Computed values

2H-aluminium nitride, point defect Cl_{N}, charge 0, atom: Al with 4 N at 1.89 to 2.06 Å, 1 Cl at 2.12 Å and 3 Al at 2.58 Å, 2.1 Å from the defect; r²SCAN ΔSCF (remark: such values missed their lab check, which had only other elements); Al 2p core-level shift (CLS) referenced to the ideal bulk crystal: 0.05 eV; initial-state contribution to the Al 2p core-level shift relative to the perfect crystal: 0.31 eV; screening contribution to the Al 2p binding-energy shift with respect to the pristine crystal: -0.26 eV
orthorhombic nickel monosilicide in Pnma, point defect Fe_{Si}; optB86b-vdW on r²SCAN geometries (remark: not checked against measurements); heat of solution of iron (references: bulk Fe and bulk Si): 1.74 eV
insertion channel of the gas-phase SiH2 + NbF5 reaction leading to Nb(SiH2F)F4; ωB97X-D3(BJ); reaction entropy change ΔS at 298 K and a pressure of 1 bar: -138.5 J/(mol K); ZPE correction to ΔH_rxn: 16.1 kJ/mol
TiCl on (131)-oriented C54 TiSi2 with a mixed Si/Ti terminating layer (crystal axes chosen so that a < b < c); r²SCAN+rVV10//rev-vdW-DF2 (remark: the same calculation in rev-vdW-DF2 missed its lab check); formation energy relative to Ti(s), HCl(g) and H2(g): -2.55 eV
TaC in Fm-3m, H trapped at a vacancy of Ta, H next to 1 C; RPBE on rescaled r²SCAN geometries (remark: not checked against measurements); interstitial H–vacancy binding energy without zero-point correction (positive = attractive): 1.80 eV; vacancy trap binding energy for the hydrogen interstitial (attraction positive, r2SCAN ZPVE included): 1.84 eV
the aqueous cleavage of the Si-N bond of Si(NH2)(OH)2-NH2 (a cluster model of silicon nitride) by water, 3 further explicit waters, in pure water, associative path; ωB97M-V/SMD//B3LYP-D4 (remark: this method missed its lab check; the change with temperature is unreliable; ωB97M-V's Si-N barriers are far below those from measured etch rates); ΔG‡ at 80 °C (maximum rise in G from the reactants or any prior minimum): 66.7 kJ/mol; log10 of the reaction rate per bond in 1/s from the Eyring equation for pure water at 80 °C: 3.0; ΔG‡ at 160 °C (maximum rise in G from the reactants or any prior minimum): 81.1 kJ/mol; log10 of the reaction rate per bond in 1/s from the Eyring equation for pure water at 160 °C: 3.2
germanium-substituted P21/c ZrO2 (6.25% of cation sites) with the dopants filling adjacent cation planes in turn, the planes stacked along the polar phase's b axis, no external stress, supercell composition Zr30Ge2O64; r²SCAN+rVV10; average AIM (Bader) charge of Ge: 2.52 e; average AIM (Bader) charge of Zr: 2.68 e; average AIM (Bader) charge of O: -1.34 e
wurtzite-structure (B4) CoO(0001) with 5.7 bridging OH per nm², standing in for the native oxide of cobalt, reaction O-H* + HfCl4 → O-HfCl3* + HCl at a full inhibitor layer of acetylacetone (enol) (bound by Hacac + OH* → C5H7O2* + H2O; 2.8 per nm²), 1.40 nm² supercell; r²SCAN+rVV10 (remark: not checked against measurements); net reaction energy with reactants and products at infinite separation: -1.04 eV